Al₈P₆SbAs (R3m) / r2SCANh (remark: doubtful: it includes the strain energy of another functional's geometry) / ΔE_mix vs. R3m Al₄P₃As and R3m Al₄P₃Sb: 7.367 meV per atom